Relaxed structures from a DFT study of an extra Cl atom in amorphous Mo2C

They can include metastable forms, forms that only their symmetry keeps from distorting, and reference structures, such as a clean host or a free molecule. Many lattices were held, and may come from another functional. Learned potentials proposed many of the starting structures, and made any amorphous part.

A cell of the glass with one added Cl atom (36 C, 1 Cl and 72 Mo atoms), relaxed in r2SCAN:
109
Lattice="10.923 0.0618 0.0791 0.0635 11.4683 -0.1022 0.0772 -0.1023 10.7533" pbc="T T T"
Mo 2.782 4.807 0.114
Mo 7.618 6.929 0.439
C 8.015 9.992 0.401
Mo 9.489 2.305 0.502
C 7.096 4.955 0.622
C 3.274 1.525 0.683
Mo 6.649 2.906 0.716
C 1.471 10.544 0.665
Mo 5.119 0.368 1.16
Mo 0.036 4.385 1.165
Mo 6.166 9.186 1.423
Mo 3.535 9.567 1.482
Mo 10.537 0.092 1.595
Mo 7.654 0.408 1.629
Mo 4.335 3.098 1.645
C 0.338 2.177 1.685
C 4.632 7.7 1.715
Mo 2.654 6.991 1.76
Mo 10.147 6.976 1.855
Mo 5.454 5.731 2.009
Mo 0.754 9.06 2.105
Mo 2.258 0.647 2.231
C 8.165 2.445 2.176
Mo 8.442 4.598 2.19
C 3.361 4.955 2.159
Mo 8.75 9.292 2.253
Mo 1.831 3.496 2.723
C 4.019 11.143 2.94
C 10.269 10.268 3.192
Mo 9.941 2.471 3.394
C 6.77 5.028 3.426
Mo 7.68 7.054 3.425
C 6.831 9.057 3.391
Mo 5.976 10.975 3.749
Mo 6.834 2.791 3.757
C 9.725 6.127 3.781
Mo 4.904 8.063 3.757
Cl 4.507 2.541 3.97
Mo 0.852 6.992 4.033
Mo 2.762 9.546 3.994
C 1.861 1.882 4.119
Mo 3.084 5.653 4.11
Mo 0.59 0.119 4.201
Mo 8.821 11.464 4.224
Mo 0.148 4.531 4.49
Mo 3.319 0.591 4.898
Mo 8.368 4.75 4.935
C 7.042 0.961 4.966
Mo 10.653 9.258 5.013
Mo 5.661 5.518 5.151
C 10.028 1.344 5.253
Mo 7.312 8.833 5.395
Mo 2.872 3.448 5.502
C 7.338 6.67 5.746
C 1.472 8.225 5.748
C 8.886 10.144 5.808
C 6.535 3.636 5.879
Mo 9.492 6.947 5.895
Mo 3.489 7.641 5.996
Mo 5.475 1.656 6.127
Mo 4.859 10.029 6.093
Mo 0.881 1.894 6.174
Mo 8.427 2.345 6.171
C 3.701 5.454 6.274
C 1.014 3.974 6.363
Mo 1.97 10.306 6.366
Mo 1.486 6.011 6.556
Mo 7.388 11.346 6.735
Mo 10.183 11.354 6.941
Mo 4.854 4.004 7.339
Mo 10.138 4.575 7.334
Mo 6.027 7.399 7.34
Mo 7.326 4.964 7.503
C 6.387 9.545 7.549
C 10.707 6.614 7.684
Mo 8.614 9.152 7.683
Mo 3.111 0.771 7.832
Mo 0.56 8.511 7.808
C 5.021 1.843 8.07
C 8.572 3.386 8.076
C 1.171 1.424 8.245
Mo 1.81 3.566 8.38
Mo 3.309 6.222 8.431
Mo 4.133 9.227 8.376
C 2.216 10.054 8.499
Mo 10.132 2.126 8.713
Mo 8.907 6.867 8.686
C 10.132 10.051 8.674
Mo 7.021 2.219 8.785
Mo 5.732 11.359 8.835
C 3.767 4.313 9.082
C 6.742 6.727 9.182
Mo 0.636 11.159 9.444
Mo 0.567 5.88 9.541
Mo 6.871 8.933 9.608
Mo 8.632 11.326 9.616
Mo 4.198 2.409 9.836
Mo 5.743 4.966 9.844
C 0.118 3.736 9.865
Mo 8.784 4.402 9.955
Mo 1.912 8.6 10.183
Mo 3.215 11.112 10.187
C 2.464 6.652 10.389
Mo 4.756 7.393 10.367
C 6.796 0.884 10.491
Mo 9.844 8.836 10.464
C 5.056 9.952 10.474
Mo 1.462 2.066 10.579
C 9.707 6.575 10.611

A cell of the glass after its guest was taken out (36 C and 72 Mo atoms), relaxed in r2SCAN:
108
Lattice="10.923 0.0618 0.0791 0.0635 11.4683 -0.1022 0.0772 -0.1023 10.7533" pbc="T T T"
Mo 2.805 4.782 0.138
C 8.038 10.022 0.446
Mo 9.449 2.326 0.478
Mo 7.619 6.949 0.464
C 7.046 4.98 0.559
Mo 6.58 2.951 0.698
C 1.511 10.552 0.65
C 3.295 1.674 0.782
Mo 5.141 0.474 1.241
Mo 10.922 4.488 1.216
Mo 10.532 0.067 1.539
Mo 6.178 9.21 1.458
Mo 3.549 9.582 1.478
Mo 7.679 0.444 1.67
C 0.28 2.182 1.677
C 4.645 7.692 1.733
Mo 2.653 6.993 1.776
Mo 10.131 6.972 1.85
Mo 5.416 5.67 1.968
Mo 8.411 4.601 2.129
C 3.32 4.893 2.138
Mo 0.776 9.07 2.081
Mo 2.263 0.639 2.245
C 8.101 2.482 2.163
Mo 4.369 2.983 2.186
Mo 8.764 9.286 2.278
Mo 1.76 3.445 2.748
C 3.971 11.086 2.983
C 10.293 10.284 3.179
Mo 9.861 2.446 3.345
C 6.754 4.995 3.379
Mo 7.646 7.016 3.434
C 6.857 9.065 3.405
Mo 6.598 2.766 3.65
C 9.712 6.126 3.791
Mo 4.921 8.036 3.757
Mo 5.931 10.99 3.783
Mo 0.81 6.966 4.013
Mo 2.745 9.469 4.015
C 1.97 1.888 4.141
Mo 3.093 5.561 4.078
Mo 0.591 0.127 4.191
Mo 8.822 11.407 4.255
Mo 0.14 4.498 4.498
Mo 8.347 4.702 4.849
Mo 3.357 0.599 4.906
C 7.037 0.988 4.891
Mo 10.695 9.237 4.981
Mo 5.609 5.466 5.086
C 10.034 1.345 5.226
Mo 7.295 8.823 5.41
Mo 2.939 3.396 5.463
C 7.286 6.647 5.73
C 1.508 8.215 5.727
C 6.451 3.573 5.762
C 8.911 10.093 5.819
Mo 9.441 6.896 5.904
Mo 3.515 7.619 6.004
Mo 5.443 1.655 6.089
Mo 8.432 2.308 6.127
Mo 4.88 10.004 6.108
Mo 0.904 1.877 6.175
C 1.107 3.957 6.342
C 3.692 5.443 6.27
Mo 1.977 10.338 6.334
Mo 1.485 6.022 6.524
Mo 7.378 11.345 6.689
Mo 10.175 11.347 6.942
Mo 4.841 3.964 7.334
Mo 10.198 4.566 7.323
Mo 7.393 4.886 7.315
Mo 6.047 7.341 7.423
C 6.401 9.541 7.557
C 10.678 6.624 7.683
Mo 8.631 9.138 7.686
Mo 3.136 0.802 7.85
Mo 0.6 8.5 7.787
C 8.594 3.354 8.027
C 4.991 1.868 8.091
C 1.207 1.462 8.264
Mo 1.837 3.589 8.367
Mo 3.322 6.222 8.437
Mo 4.119 9.24 8.372
C 2.263 10.13 8.494
Mo 10.164 2.133 8.692
Mo 8.829 6.824 8.666
C 10.158 10.044 8.665
Mo 7.024 2.209 8.784
Mo 5.72 11.39 8.857
C 3.807 4.329 9.094
C 6.643 6.984 9.375
Mo 0.67 11.163 9.431
Mo 0.569 5.907 9.528
Mo 6.891 9.031 9.636
Mo 8.664 11.35 9.646
Mo 5.835 5.082 9.679
Mo 4.31 2.478 9.948
C 0.138 3.736 9.865
Mo 8.784 4.385 9.922
Mo 1.957 8.615 10.162
Mo 3.259 11.185 10.212
C 2.467 6.627 10.413
Mo 4.714 7.458 10.396
C 6.804 0.883 10.514
Mo 9.844 8.845 10.467
C 5.048 9.942 10.501
Mo 1.466 2.071 10.613
C 9.688 6.566 10.586

A cell of the glass after its guest was taken out (36 C and 72 Mo atoms), relaxed in r2SCAN:
108
Lattice="10.923 0.0618 0.0791 0.0635 11.4683 -0.1022 0.0772 -0.1023 10.7533" pbc="T T T"
Mo 2.839 4.815 0.135
Mo 9.531 2.294 0.44
C 8.022 10.027 0.428
Mo 7.609 6.957 0.465
C 7.077 4.984 0.607
C 1.496 10.542 0.644
Mo 6.603 2.967 0.692
C 3.267 1.764 0.824
Mo 0.115 4.387 1.161
Mo 5.052 0.727 1.427
Mo 6.162 9.284 1.432
Mo 3.551 9.64 1.461
Mo 10.562 11.496 1.486
Mo 7.619 0.406 1.628
C 0.354 2.114 1.631
C 4.639 7.766 1.725
Mo 10.15 6.917 1.783
Mo 2.674 7.008 1.792
C 8.209 2.474 2.028
Mo 5.434 5.765 2
C 3.43 4.911 2.122
Mo 0.752 9.032 2.074
Mo 2.207 0.607 2.199
Mo 8.478 4.605 2.174
Mo 8.74 9.271 2.272
Mo 1.971 3.376 2.622
C 3.968 11.115 2.983
Mo 4.755 3.496 3.227
C 10.272 10.245 3.193
Mo 9.944 2.431 3.345
C 6.679 4.749 3.427
Mo 7.65 6.996 3.443
C 6.859 9.044 3.387
Mo 7.039 2.419 3.687
C 9.698 6.093 3.748
Mo 4.933 8.06 3.745
Mo 5.962 10.997 3.781
Mo 0.763 6.974 3.985
Mo 2.755 9.427 4.006
C 1.958 1.865 4.11
Mo 3.015 5.646 4.058
Mo 0.595 0.086 4.211
Mo 8.796 11.428 4.224
Mo 0.189 4.475 4.426
Mo 3.316 0.551 4.899
Mo 8.341 4.649 4.853
Mo 10.667 9.229 5.005
C 7.07 0.952 5.14
Mo 5.601 5.579 5.089
C 10.069 1.319 5.216
C 5.143 3.412 5.228
Mo 2.908 3.374 5.434
Mo 7.345 8.818 5.392
C 7.345 6.609 5.714
C 1.501 8.208 5.716
C 8.914 10.129 5.832
Mo 9.47 6.856 5.876
Mo 3.513 7.642 6.03
Mo 5.341 1.564 6.096
Mo 4.911 10.001 6.077
Mo 0.895 1.881 6.174
Mo 8.55 2.285 6.15
C 3.642 5.486 6.244
C 1.044 3.972 6.319
Mo 2.01 10.321 6.312
Mo 1.464 6.032 6.513
Mo 7.437 11.334 6.828
Mo 10.223 11.317 6.964
Mo 4.828 3.981 7.275
Mo 10.194 4.569 7.338
Mo 7.404 4.894 7.273
Mo 6.084 7.339 7.404
C 6.424 9.513 7.525
C 10.669 6.631 7.698
Mo 8.671 9.108 7.662
Mo 0.639 8.499 7.798
Mo 3.073 0.785 7.857
C 8.595 3.385 8.027
C 4.954 1.88 8.07
C 1.173 1.465 8.285
Mo 4.089 9.232 8.336
Mo 1.859 3.609 8.366
Mo 3.331 6.222 8.416
C 2.252 10.142 8.502
Mo 8.791 6.774 8.634
Mo 10.141 2.127 8.692
C 10.17 10.029 8.683
Mo 7.016 2.265 8.767
Mo 5.642 -0.053 8.924
C 3.841 4.331 9.09
C 6.604 6.99 9.397
Mo 0.595 5.936 9.535
Mo 0.665 11.158 9.474
Mo 6.885 9.039 9.613
Mo 8.609 11.355 9.6
Mo 5.88 5.061 9.693
C 0.112 3.767 9.841
Mo 4.36 2.478 9.925
Mo 8.796 4.383 9.95
Mo 1.972 8.624 10.172
Mo 3.27 11.199 10.214
C 2.508 6.646 10.403
Mo 4.691 7.483 10.391
C 5.008 9.857 10.405
C 6.707 0.898 10.517
Mo 1.534 2.128 10.542
C 9.668 6.639 10.525
Mo 9.828 8.861 10.469

A cell of the glass after its guest was taken out (36 C and 72 Mo atoms), relaxed in r2SCAN:
108
Lattice="10.923 0.0618 0.0791 0.0635 11.4683 -0.1022 0.0772 -0.1023 10.7533" pbc="T T T"
Mo 2.801 4.853 0.127
C 8.06 10.007 0.397
Mo 9.525 2.295 0.466
Mo 7.567 6.985 0.485
C 7.039 5.003 0.618
Mo 6.602 2.97 0.69
C 1.534 10.575 0.654
C 3.272 1.796 0.844
Mo 0.09 4.431 1.191
Mo 6.207 9.273 1.385
Mo 5.057 0.773 1.463
Mo 3.604 9.658 1.453
Mo 10.572 11.504 1.485
Mo 7.634 0.4 1.624
C 0.337 2.138 1.649
C 4.648 7.77 1.71
Mo 10.109 6.939 1.761
Mo 2.666 7.029 1.807
C 8.197 2.451 2.045
Mo 5.396 5.739 1.99
Mo 0.76 9.042 2.027
C 3.403 4.9 2.119
Mo 2.231 0.605 2.213
Mo 8.463 4.573 2.158
Mo 8.733 9.291 2.291
Mo 1.948 3.374 2.633
C 4.001 11.122 2.982
Mo 4.723 3.459 3.227
C 10.292 10.245 3.204
Mo 9.934 2.409 3.379
C 6.638 4.718 3.398
Mo 7.626 6.971 3.425
C 6.862 9.004 3.407
Mo 7.022 2.351 3.712
C 9.671 6.038 3.683
Mo 4.933 8.046 3.743
Mo 6.017 10.953 3.781
Mo 0.722 6.944 3.938
Mo 2.734 9.427 3.982
C 1.957 1.872 4.119
Mo 2.967 5.633 4.061
Mo 0.614 0.083 4.205
Mo 8.814 11.391 4.28
Mo 0.179 4.439 4.468
Mo 8.29 4.566 4.814
Mo 3.348 0.578 4.888
Mo 10.673 9.21 4.986
Mo 5.559 5.536 5.059
C 7.095 0.876 5.211
C 10.081 1.293 5.245
C 5.111 3.373 5.233
Mo 2.872 3.386 5.441
Mo 7.359 8.774 5.433
C 1.533 8.234 5.633
C 7.268 6.57 5.687
Mo 9.407 6.71 5.779
C 8.955 10.057 5.904
Mo 3.499 7.634 6.007
Mo 4.902 10.008 6.004
Mo 5.387 1.543 6.129
Mo 0.897 1.879 6.189
Mo 8.553 2.239 6.184
C 3.589 5.485 6.239
Mo 2.05 10.36 6.274
C 1.002 4.001 6.361
Mo 1.388 6.107 6.531
Mo 7.488 11.199 6.924
Mo 10.244 11.324 7.001
Mo 7.362 4.829 7.231
Mo 4.803 3.988 7.278
Mo 10.159 4.669 7.407
Mo 5.994 7.295 7.381
C 6.256 9.49 7.489
C 10.513 6.936 7.65
Mo 9.164 8.78 7.554
Mo 0.901 8.582 7.818
Mo 3.09 0.828 7.859
C 8.605 3.386 8.03
C 4.973 1.898 8.093
C 1.199 1.524 8.312
Mo 4.095 9.242 8.319
Mo 1.812 3.654 8.364
Mo 3.278 6.26 8.405
C 2.327 10.264 8.51
Mo 10.156 2.149 8.71
Mo 8.596 6.666 8.667
C 10.26 10.046 8.721
Mo 7.024 2.273 8.806
Mo 5.653 -0.036 8.947
C 3.824 4.372 9.092
C 6.556 7.027 9.399
Mo 0.508 6 9.507
Mo 6.972 9.076 9.465
Mo 0.713 11.216 9.503
Mo 8.654 11.349 9.595
Mo 5.876 5.066 9.681
Mo 4.336 2.52 9.927
C 0.135 3.824 9.857
Mo 8.803 4.386 9.964
Mo 2.03 8.651 10.188
Mo 3.317 11.227 10.237
C 5.05 9.8 10.348
C 2.488 6.667 10.409
Mo 4.709 7.519 10.382
C 6.723 0.882 10.54
C 9.604 6.665 10.507
Mo 9.867 8.874 10.458
Mo 1.538 2.163 10.58

A cell of the glass after its guest was taken out (36 C and 72 Mo atoms), relaxed in r2SCAN:
108
Lattice="10.923 0.0618 0.0791 0.0635 11.4683 -0.1022 0.0772 -0.1023 10.7533" pbc="T T T"
Mo 2.735 4.831 0.146
C 8.119 9.983 0.381
Mo 9.435 2.169 0.47
C 7.079 4.971 0.538
Mo 7.553 6.981 0.455
C 1.436 10.556 0.593
Mo 6.645 2.942 0.661
C 3.216 2.151 1.221
Mo 0.035 4.431 1.162
Mo 6.182 9.399 1.315
Mo 7.523 0.376 1.547
Mo 3.529 9.671 1.483
Mo 10.513 11.463 1.489
C 0.283 2.133 1.64
C 4.62 7.81 1.691
Mo 4.846 0.85 1.781
Mo 10.094 6.941 1.753
Mo 2.597 7.081 1.756
Mo 5.385 5.746 1.887
Mo 0.735 9.059 2.034
C 8.194 2.393 2.138
Mo 8.426 4.543 2.134
C 3.233 5.043 2.109
Mo 2.065 0.595 2.203
Mo 8.708 9.238 2.288
Mo 1.886 3.338 2.633
Mo 4.601 3.374 2.611
C 3.861 11.042 3.063
C 10.24 10.23 3.222
C 6.533 4.663 3.288
C 6.814 8.975 3.331
Mo 9.928 2.429 3.394
Mo 7.592 6.926 3.36
Mo 6.814 2.394 3.65
C 9.649 6.037 3.668
Mo 4.923 8.001 3.7
Mo 6.008 10.925 3.803
Mo 0.719 6.933 3.945
Mo 2.654 9.444 4.002
Mo 3.016 5.609 4.055
C 1.918 1.862 4.153
Mo 0.57 0.067 4.254
Mo 8.78 11.398 4.285
Mo 0.128 4.446 4.465
Mo 8.238 4.561 4.744
Mo 3.369 0.636 4.906
Mo 5.515 5.351 5.002
Mo 10.626 9.198 5.008
C 7.019 0.797 5.163
C 10.03 1.33 5.271
Mo 2.915 3.415 5.411
Mo 7.355 8.735 5.362
C 7.175 6.564 5.645
C 1.51 8.259 5.641
Mo 9.342 6.693 5.749
C 6.415 3.482 5.804
Mo 4.854 9.922 5.943
C 8.851 10.101 5.913
Mo 3.478 7.597 5.954
Mo 5.457 1.63 6.167
Mo 0.931 1.857 6.202
Mo 8.377 2.216 6.157
C 3.625 5.44 6.246
C 1.049 3.979 6.316
Mo 2.027 10.403 6.32
Mo 1.364 6.098 6.517
Mo 7.307 11.106 7.035
Mo 10.176 11.375 6.953
Mo 7.385 4.821 7.206
Mo 4.732 3.943 7.311
C 6.356 9.262 7.308
Mo 10.171 4.679 7.353
Mo 5.929 7.212 7.373
Mo 9.12 8.809 7.544
C 10.483 6.953 7.6
Mo 0.901 8.571 7.791
Mo 3.213 0.843 7.936
C 8.665 3.377 8.01
C 1.321 1.576 8.33
C 5.077 1.71 8.273
Mo 1.852 3.683 8.318
Mo 4.25 9.401 8.323
Mo 3.287 6.267 8.41
C 2.407 10.258 8.523
Mo 10.243 2.179 8.668
Mo 7.008 2.306 8.685
Mo 8.592 6.677 8.657
C 10.338 9.986 8.672
C 3.823 4.377 9.114
Mo 0.492 6.014 9.45
C 6.535 7.027 9.378
Mo 6.965 9.081 9.388
Mo 0.771 11.23 9.382
Mo 8.748 11.2 9.476
Mo 5.887 5.058 9.626
Mo 5.822 0.181 9.934
C 0.181 3.851 9.851
Mo 8.857 4.393 9.926
Mo 4.295 2.549 10.117
Mo 2.041 8.664 10.143
C 4.975 9.743 10.311
Mo 3.305 11.243 10.319
C 7.588 1.263 10.416
C 2.47 6.67 10.386
Mo 4.696 7.533 10.386
C 9.596 6.634 10.501
Mo 9.926 8.831 10.45
Mo 1.505 2.183 10.597

A cell of the glass with one added Cl atom (36 C, 1 Cl and 72 Mo atoms), relaxed in r2SCAN:
109
Lattice="10.9858 0.2019 0.1606 0.2023 10.9319 -0.0654 0.1575 -0.0646 11.2716" pbc="T T T"
C 6.803 1.768 0.148
C 1.876 0.31 0.332
Mo 1.318 6.656 0.336
Mo 6.188 8.835 0.374
Mo 0.918 9.568 0.376
Mo 2.969 1.994 0.462
Mo 5.625 6.083 0.815
Mo 5.382 0.403 1.022
C 9.687 3.02 0.968
Mo 5.754 3.402 0.989
Mo 0.589 3.819 1.031
Mo 9.141 9.977 0.974
Mo 8.319 4.674 1.111
Mo 8.413 7.342 1.087
C 10.549 8.001 1.162
Mo 3.486 8.18 1.455
Mo 8.331 1.501 1.568
Mo 3.271 4.665 1.701
C 10.415 0.187 2.011
C 1.407 5.597 2.12
C 7.608 9.022 2.139
C 4.958 9.572 2.098
Mo 3.113 10.599 2.107
C 2.227 2.915 2.206
C 6.681 4.754 2.327
C 4.283 6.562 2.438
Mo 0.99 1.244 2.589
Mo 10.349 6.355 2.555
Mo 0.382 8.94 2.832
Mo 5.994 7.872 2.966
Mo 9.675 3.474 3.139
Cl 5.255 1.205 3.22
Mo 7.416 10.696 3.379
Mo 6.816 2.993 3.625
Mo 5.04 5.01 3.59
Mo 2.518 6.771 3.595
C 8.439 1.729 3.691
Mo 1.229 4.184 3.712
Mo 8.606 8.277 3.855
Mo 7.79 5.572 3.956
Mo 3.295 2.566 4.094
Mo 9.76 0.178 4.208
C 2.479 0.573 4.182
C 10.563 7.582 4.201
Mo 4.428 9.6 4.258
C 6.98 7.395 4.806
Mo 1.762 9.728 4.769
C 5.06 3.362 4.994
C 10.636 3.737 5.077
C 1.514 5.629 5.145
C 8.578 9.906 5.139
Mo 0.806 1.717 5.228
C 3.199 8.231 5.151
Mo 4.949 7.077 5.327
Mo 10.18 5.864 5.377
Mo 8.782 2.899 5.57
Mo 5.826 1.513 5.84
Mo 3.378 4.742 5.822
Mo 6.719 9.324 5.898
C 8.285 5.003 5.964
Mo 10.325 8.685 5.993
C 5.035 10.549 6.034
C 2.533 2.797 6.127
C 10.075 1.096 6.216
Mo 3.108 0.754 6.347
Mo 6.326 4.322 6.322
Mo 1.813 7.186 6.377
Mo 0.896 4.117 6.588
Mo 7.598 6.857 6.798
Mo 8.428 0.162 6.992
C 5.609 7.777 7.126
Mo 0.777 10.486 7.074
Mo 3.767 9.022 7.19
Mo 4.039 2.951 7.742
Mo 7.001 2.31 7.925
Mo 4.878 5.901 7.928
Mo 10.172 2.28 7.996
Mo 8.829 4.603 8.01
Mo 10.49 6.783 7.952
Mo 5.321 0.059 8.113
C 3.093 7.206 8.141
C 10.777 8.958 8.245
Mo 8.623 8.862 8.268
C 10.881 4.442 8.557
Mo 1.909 5.625 8.694
Mo 2.557 0.586 8.93
C 8.609 1.215 8.87
Mo 6.171 8.602 8.881
C 0.571 1.03 8.989
Mo 1.705 8.495 9.022
Mo 1.243 3.009 9.532
Mo 10.27 10.768 9.536
C 3.263 2.484 9.613
Mo 6.254 4.472 9.567
Mo 7.69 6.654 9.965
Mo 5.272 1.828 10.056
C 8.339 4.667 10.128
Mo 4.258 7.114 10.122
Mo 7.678 10.931 10.14
C 5.72 10.398 10.155
Mo 10.322 5.435 10.34
Mo 10.28 8.049 10.311
Mo 8.575 2.636 10.412
Mo 3.699 4.41 10.41
C 8.22 8.807 10.464
C 1.469 4.812 10.597
Mo 3.78 9.99 10.555
C 2.645 8.24 10.894
Mo 11.059 1.41 11.398

A cell of the glass after its guest was taken out (36 C and 72 Mo atoms), relaxed in r2SCAN:
108
Lattice="10.9858 0.2019 0.1606 0.2023 10.9319 -0.0654 0.1575 -0.0646 11.2716" pbc="T T T"
Mo 10.895 1.456 0.153
C 1.878 0.333 0.37
Mo 1.358 6.687 0.374
Mo 6.226 8.928 0.434
Mo 0.946 9.576 0.427
Mo 2.96 2.034 0.484
Mo 5.61 6.067 0.842
C 9.656 2.994 1.023
Mo 0.544 3.828 1.02
Mo 9.142 9.975 0.971
Mo 5.577 3.349 1.073
Mo 8.276 4.657 1.077
Mo 8.423 7.299 1.073
Mo 5.469 0.63 1.159
C 10.551 7.985 1.153
Mo 3.565 8.278 1.505
Mo 8.26 1.485 1.562
Mo 3.233 4.679 1.72
C 10.401 0.179 2.026
C 1.375 5.578 2.139
C 7.643 8.942 2.12
Mo 3.244 10.711 2.102
C 2.168 2.925 2.201
C 6.649 4.69 2.303
C 5.16 9.797 2.256
C 4.269 6.592 2.461
Mo 0.983 1.2 2.586
Mo 10.34 6.326 2.551
Mo 0.357 8.917 2.853
Mo 6 7.872 2.985
Mo 9.614 3.452 3.171
Mo 7.222 10.669 3.261
Mo 6.63 2.823 3.544
Mo 5.044 5.023 3.6
Mo 2.489 6.788 3.581
C 8.301 1.671 3.696
Mo 1.214 4.138 3.714
Mo 3.437 2.456 3.913
Mo 7.728 5.517 3.933
Mo 8.588 8.255 3.85
Mo 9.715 0.198 4.193
C 2.572 0.508 4.162
C 10.54 7.561 4.204
Mo 4.496 9.781 4.302
C 6.984 7.378 4.821
Mo 1.766 9.71 4.751
C 5.044 3.264 4.941
C 10.611 3.701 5.1
C 1.502 5.624 5.126
C 3.225 8.278 5.147
C 8.546 9.931 5.076
Mo 0.838 1.684 5.217
Mo 10.138 5.825 5.348
Mo 4.931 7.098 5.329
Mo 8.698 2.849 5.574
Mo 5.855 1.378 5.692
Mo 3.38 4.723 5.742
C 8.246 4.965 5.937
Mo 6.768 9.293 5.911
C 2.597 2.782 6.042
Mo 10.326 8.688 5.982
C 10.124 1.044 6.168
C 5.074 10.516 6.161
Mo 3.14 0.764 6.333
Mo 6.295 4.242 6.287
Mo 1.815 7.182 6.372
Mo 0.931 4.098 6.556
Mo 7.58 6.814 6.818
Mo 8.449 0.164 6.932
Mo 0.828 10.462 7.119
C 5.615 7.763 7.16
Mo 3.764 8.999 7.218
Mo 4.045 2.969 7.73
Mo 10.191 2.247 7.937
Mo 7.004 2.27 7.936
Mo 4.851 5.88 7.914
Mo 10.473 6.776 7.929
Mo 8.821 4.592 7.987
Mo 5.336 0.087 8.18
C 3.083 7.205 8.171
C 10.783 8.946 8.24
Mo 8.613 8.868 8.266
C 10.873 4.426 8.527
Mo 1.885 5.628 8.704
C 8.625 1.191 8.833
Mo 2.58 0.61 8.927
Mo 6.175 8.617 8.922
C 0.58 1.031 8.98
Mo 1.727 8.516 9.062
Mo 1.203 3.009 9.549
Mo 6.259 4.475 9.546
Mo 10.286 10.764 9.536
C 3.232 2.526 9.61
Mo 7.693 6.663 9.974
Mo 5.243 1.88 10.055
C 8.352 4.665 10.109
Mo 4.26 7.143 10.137
Mo 7.494 0.078 10.255
Mo 8.762 2.655 10.346
Mo 10.33 5.453 10.323
Mo 10.297 8.059 10.303
C 5.743 10.453 10.287
Mo 3.672 4.449 10.418
C 8.24 8.842 10.459
C 1.456 4.833 10.614
Mo 3.802 10.048 10.579
C 2.69 8.274 10.948
C 7.007 1.894 11.313

A cell of the glass after its guest was taken out (36 C and 72 Mo atoms), relaxed in r2SCAN:
108
Lattice="10.9858 0.2019 0.1606 0.2023 10.9319 -0.0654 0.1575 -0.0646 11.2716" pbc="T T T"
C 1.897 0.283 0.196
C 6.735 1.622 0.292
Mo 1.321 6.665 0.311
Mo 0.921 9.543 0.337
Mo 6.2 8.96 0.392
Mo 2.929 1.982 0.533
C 9.661 3.018 0.946
Mo 5.609 6.136 0.905
Mo 5.653 3.373 1.013
Mo 0.569 3.822 0.98
Mo 9.169 9.965 1.009
Mo 8.297 4.691 1.072
Mo 8.362 7.379 1.079
C 10.522 7.989 1.127
Mo 3.524 8.182 1.443
Mo 8.343 1.481 1.586
Mo 5.403 0.767 1.797
Mo 3.274 4.772 1.752
C 10.474 0.224 2.001
C 4.936 9.695 1.993
C 1.357 5.57 2.078
Mo 2.987 10.597 2.093
C 2.228 2.967 2.236
C 7.603 9.129 2.167
C 6.674 4.635 2.326
Mo 10.336 6.33 2.521
Mo 0.985 1.332 2.708
C 4.186 6.683 2.752
Mo 0.404 8.915 2.785
Mo 5.988 7.996 2.945
Mo 9.679 3.468 3.154
Mo 3.831 2.192 3.424
Mo 7.441 10.808 3.535
Mo 6.719 2.808 3.576
Mo 5.035 4.952 3.581
Mo 2.205 6.868 3.606
C 8.464 1.736 3.708
Mo 1.193 4.147 3.659
Mo 8.642 8.26 3.825
Mo 7.743 5.555 3.898
Mo 9.842 0.182 4.223
C 2.564 0.612 4.193
C 10.619 7.54 4.186
Mo 4.583 10.106 4.17
Mo 1.814 9.762 4.738
C 6.967 7.397 4.753
C 5 3.216 4.876
C 3.237 8.363 5.04
C 10.629 3.747 5.11
C 1.668 5.528 5.129
Mo 4.844 7.115 5.16
C 8.675 9.831 5.163
Mo 0.88 1.772 5.295
Mo 10.089 5.811 5.306
Mo 8.721 2.91 5.587
Mo 5.8 1.399 5.672
Mo 3.441 4.571 5.794
C 8.225 4.982 5.937
Mo 6.735 9.268 5.875
Mo 10.387 8.644 5.993
C 5.064 10.518 6.146
C 10.145 1.132 6.212
Mo 6.303 4.223 6.245
Mo 3.112 0.788 6.341
Mo 1.889 7.125 6.36
C 2.417 2.785 6.596
Mo 0.903 4.186 6.591
Mo 7.569 6.841 6.761
Mo 8.457 0.183 6.894
C 5.563 7.764 7.024
Mo 3.735 9.018 7.098
Mo 0.806 10.496 7.105
Mo 6.941 2.241 7.93
Mo 4.085 2.96 7.861
Mo 4.874 5.916 7.876
Mo 10.488 6.794 7.91
Mo 10.115 2.289 8.008
Mo 8.776 4.62 8.008
Mo 5.314 0.115 8.139
C 3.134 7.216 8.147
Mo 8.605 8.861 8.24
C 10.779 8.971 8.272
C 10.833 4.446 8.543
Mo 1.897 5.667 8.713
Mo 6.169 8.563 8.804
C 0.576 1.059 8.944
C 8.56 1.19 8.852
Mo 2.579 0.551 8.968
Mo 1.756 8.532 8.991
Mo 1.293 3.026 9.465
Mo 10.257 10.793 9.506
Mo 6.223 4.443 9.599
C 3.284 2.445 9.699
Mo 7.599 6.673 9.965
C 8.301 4.677 10.114
C 5.763 10.302 10.091
Mo 5.269 1.727 10.199
Mo 4.324 7.061 10.176
Mo 7.694 10.894 10.189
Mo 10.304 5.41 10.323
Mo 10.29 8.031 10.275
Mo 8.426 2.605 10.423
Mo 3.688 4.411 10.46
C 8.285 8.782 10.497
C 1.449 4.8 10.575
Mo 3.839 9.982 10.585
C 2.678 8.23 10.874
Mo 11.057 1.386 11.39
